* C2/m Ni3Sn4 (001)/P-3m1 MgI2 (0001) interface: r²SCAN+rVV10 shortest nearest-neighbour distance across the interface 3.05 Å, potential step due to the interface dipole 0.59 eV
* Mo (110) in contact with Li3PO4 (110): r²SCAN+rVV10 interfacial separation 2.39 Å
* Na on top of ZnTe (110): r²SCAN with HSE06 band edges (remark: this method failed a lab check: a barrier's change between two contacts on one III–V crystal; this method failed a lab check: a barrier's change between two nitrides or other such compounds on Si or Ge) barrier height Φ_Bn 0.47 eV, barrier height Φ_Bp 1.49 eV
* largely disordered IrLu electrode on a-Al2O3, interfacial oxygen 2 nm⁻²: r2SCAN (remark: a learned potential made the glass) work function of the separated electrode 3.295 eV, unrelaxed work of adhesion 4.218 J m-2
* Fm-3m SrSe (100)/P-4m2 HgCdTe2 (001) [zincblende (100)] interface: r²SCAN+rVV10 with HSE06 band edges barrier height for holes going from SrSe to HgCdTe2 -0.81 eV, barrier height for electrons going from HgCdTe2 to SrSe 1.70 eV
* monolayer HfS2 supported on Y (0001): r²SCAN+rVV10 with HSE06 band edges (remark: this method failed a lab check: a barrier's change between two contacts, against spectra) barrier height Φ_Bn 0.314 eV, barrier height Φ_Bp 1.739 eV
* R-3c Al2O3 (01-12)/Fm-3m TaN (100) interface: r²SCAN+rVV10 (remark: this method missed its lab check) out-of-plane static ε_r of the film 9.91
* F as an interstitial at the interface of SiO2 on Si(110), abrupt model, 1.59×10¹⁴ per cm²: r2SCAN (remark: another sort of site lies lower; an idealized interface; this method failed its lab check) interfacial segregation energy (Si bulk reference) -1.22 eV, electron potential energy step due to the dopant, SiO2 side minus Si side 0.25 eV
* a-Al0.8B0.2O1.5–monolayer MoS2 interface: r²SCAN with hybrid band edges (remark: a learned potential made the glass; this method failed its lab check) barrier height for electrons going from MoS2 to Al0.8B0.2O1.5 2.609 eV, barrier height for holes going from MoS2 to Al0.8B0.2O1.5 2.985 eV
* S in place of Si at the interface of CoSi2(110) on Si(110), 1.59×10¹⁴ per cm²: HSE06 (remark: the contact is strongly strained; an idealized interface; the same calculation in r2SCAN failed its lab check) interfacial segregation energy (Si bulk reference) -1.63 eV, interface segregation energy with respect to a bulk-like site in CoSi2 -0.51 eV, solute partitioning energy from silicon into CoSi2 -1.12 eV
* RuB2 on top of AlGaN2 (10-10): r²SCAN with HSE06 band edges (remark: this method failed its lab check) barrier height Φ_Bn 1.37 eV, barrier height Φ_Bp 2.81 eV
* GeO2/Ge(001) heterojunction with As replacing an interfacial Ge atom, 1.55×10¹⁴ per cm²: HSE06 (remark: a nearly equal site gives another shift; includes band bending; an idealized interface; this method failed its lab check) electron potential energy step due to the dopant, GeO2 side minus Ge side -0.17 eV
* Fm-3m Rh (110)/Pna2_1 BeSiN2 (010) interface: r²SCAN+rVV10 (remark: this method failed a lab check: work of separation) work of separation (WoS) 2.47 J m-2
* crystalline Zr3Hf electrode on a-Al2O3: r2SCAN (remark: a learned potential made the glass) work function of the separated electrode 3.976 eV, unrelaxed work of adhesion 3.940 J m-2
* Pmn2_1 Cu2HgSiS4 (010)/C2/m As2Te3 (001) interface: r²SCAN+rVV10 work of separation (WoS) 0.30 J m-2, shortest nearest-neighbour distance across the interface 2.42 Å, potential step due to the interface dipole 0.12 eV
* Pnma CaZrO3 (010)/Fm-3m Cu (100) interface: r²SCAN+rVV10 (remark: it rests on a soft mode; an idealized interface; this method failed its lab check) relaxed-ion inverse interface capacitance 0.8 m²/F, ΔEOT (relaxed ions) 0.3 Å